| compound | symmetry | system | method | remark | result |
|---|---|---|---|---|---|
| W$_{4}$Fe$_{5}$Ge | P4/mmm | - | MS-B86bl | - | density of states within about 0.2 eV of the Fermi level 0.619 states/eV per atom; spin polarisation near the Fermi level 48.27 %; largest spin moment on one atom 1.936 μB |
| PtCuF$_{6}$ | R$\bar{3}$ | at 4 GPa | PBEsol | doubtful: the cells may be in different spin or electronic states, so their differences needn't come from the stated change | density of states within about 0.2 eV of the Fermi level 0.660 states/eV per atom |
| Ni4AgAl3 | P4/mmm | - | PBEsol | - | density of states within about 0.2 eV of the Fermi level 0.549 states/eV per atom |
| NbNiSi$_{3}$ | Cmmm | uniaxial strain ε = +1.6% along [001] | PBEsol | - | density of states within about 0.2 eV of the Fermi level 0.489 states/eV per atom; energy relative to the unstrained cell 2.164 meV/atom; uniaxial stress, positive in tension 3.083 GPa |
| HfWMn$_{4}$ | F$\bar{4}$3m | under uniaxial strain of +4.5% in the [111] direction, other dimensions fixed | PBEsol | doubtful: the average over energy may be far from the value at the Fermi level itself, and can even change the other way | density of states within about 0.2 eV of the Fermi level 1.686 states/eV per atom |
| La$_{2}$V$_{2}$C$_{3}$ | C2/m | - | vdW-DF | - | density of states within about 0.2 eV of the Fermi level 0.649 states/eV per atom |
| CuAg$_{4}$Zn$_{4}$ | I4/mmm | in the AuAg$_{4}$Zn$_{4}$ lattice | r2SCAN | - | density of states within about 0.2 eV of the Fermi level 0.288 states/eV per atom |
| ScPt$_{5}$Sb | P4/mmm | under uniaxial strain of +3.6% in the [100] direction, other dimensions fixed | HSE06 | - | density of states within about 0.2 eV of the Fermi level 0.100 states/eV per atom; energy relative to the unstrained cell 17.78 meV/atom; uniaxial stress, positive in tension 8.956 GPa |
| hafnium nitride | P$\bar{6}$2m | - | PBEsol | - | density of states within about 0.2 eV of the Fermi level 0.612 states/eV per atom |
| Co4RuAl3 | P4mm | - | AM05 | - | density of states within about 0.2 eV of the Fermi level 0.967 states/eV per atom; spin polarisation near the Fermi level -43.67 %; largest spin moment on one atom 1.630 μB |
| TiPd2NiGe2 | P-4m2 | - | AM05 | - | density of states within about 0.2 eV of the Fermi level 1.062 states/eV per atom |
| Sr$_{2}$HfPbSe$_{6}$ | P4mm | - | optPBE-vdW | - | density of states within about 0.2 eV of the Fermi level 0.461 states/eV per atom |